First-principles data

We ran WC on KNaO (P3m1) (remark: doubtful: it includes the strain energy of another functional's geometry) and found that its ΔH_mix relative to Na₂O (P3̄m1) and K₂O (P3̄m1) is -3.119 meV atom⁻¹. We ran r²SCAN on a neutral Zn_Te center (site 2 of 6) in ordered Cd₀.₃₇₅Zn₀.₆₂₅Te (Pmm2) (supercell size: 32 atoms, reference: pure elements) (remark: doubtful) and found that its defect formation enthalpy ΔHf is 3.42 eV.